Simulation summary

Crystal & Symmetry & experiment & Method & Result \\
\hline
rhombohedral K$_{4}$MgSb$_{2}$ & R-3m & - & r2SCAN+rVV10 & mass per unit volume 2.25 g/cm^3; decomposition energy (negative if stable) 103 meV atom⁻¹; cohesive energy (E$_{coh}$) 2.12 eV/atom \\
tetragonal LiAuAl$_{2}$Te$_{4}$ & I-4 & - & r2SCAN & mass per unit volume 5.33 g/cm^3; decomposition energy (negative if stable) 23 meV atom⁻¹; cohesive energy (E$_{coh}$) 3.26 eV/atom \\
ZrPtP & Pnma & - & PBEsol & mass per unit volume 11.18 g/cm^3; total DOS at the Fermi energy 0.40 per eV per atom \\
tetragonal GeCl$_{2}$ & P4$_{1}$2$_{1}$2 & - & optB86b-vdW & mass per unit volume 2.88 g/cm^3 \\
tetragonal BaAuSF & P4$_{2}$/ncm & - & r2SCAN+rVV10 & mass per unit volume 7.34 g/cm^3; decomposition energy (negative if stable) -41 meV atom⁻¹; cohesive energy (E$_{coh}$) 4.79 eV/atom \\
LiN & Immm & - & r2SCAN & mass per unit volume 1.94 g/cm^3; cohesive energy (E$_{coh}$) 3.57 eV/atom; total DOS at the Fermi energy 0.172 per eV per atom \\
1T-PtSe$_{2}$ & P-3m1 & density = 9.53 g/cm³ & r2SCAN+rVV10 & mass per unit volume 9.23 g/cm^3; decomposition energy (negative if stable) -106 meV atom⁻¹; cohesive energy (E$_{coh}$) 4.28 eV/atom; total DOS at the Fermi energy 0.08 per eV per atom \\
Na2AsS2Cl & Pc & - & rev-vdW-DF2 & mass per unit volume 2.65 g/cm^3; decomposition energy (negative if stable) 21 meV atom⁻¹ \\
hexagonal SrGe$_{3}$ & P6$_{3}$/mmc & - & r2SCAN & mass per unit volume 5.36 g/cm^3; decomposition energy (negative if stable) 132 meV atom⁻¹; cohesive energy (E$_{coh}$) 3.66 eV/atom; total DOS at the Fermi energy 0.34 per eV per atom \\
orthorhombic HfW$_{2}$B$_{4}$ & Immm & - & PBEsol & mass per unit volume 14.00 g/cm^3; total DOS at the Fermi energy 0.30 per eV per atom \\
Zr3Pb & Pm-3m & - & r2SCAN & mass per unit volume 8.74 g/cm^3; decomposition energy (negative if stable) 32 meV atom⁻¹; cohesive energy (E$_{coh}$) 5.19 eV/atom; total DOS at the Fermi energy 1.03 per eV per atom \\
PdBi2 & Fm-3m & PdBi2 (α, C2/m): density = 11.65 g/cm³ (X-ray density) & r2SCAN+rVV10 & mass per unit volume 11.22 g/cm^3; decomposition energy (negative if stable) -18 meV atom⁻¹; cohesive energy (E$_{coh}$) 3.40 eV/atom; total DOS at the Fermi energy 0.34 per eV per atom \\
cubic TaH$_{2}$ & Fm-3m & - & r2SCAN & mass per unit volume 13.25 g/cm^3; total DOS at the Fermi energy 0.35 per eV per atom \\
orthorhombic BiAuSeBr$_{2}$ & Cmcm & - & r2SCAN+D4 & mass per unit volume 7.77 g/cm^3 \\
monoclinic RbBiTi$_{2}$O$_{6}$ & Pm & - & LDA & mass per unit volume 6.68 g/cm^3 \\
F4 Na1 Rh1 & Cmmm, #65 & - & r2SCAN+rVV10 & mass per unit volume 4.33 g/cm^3; cohesive energy (E$_{coh}$) 3.97 eV/atom \\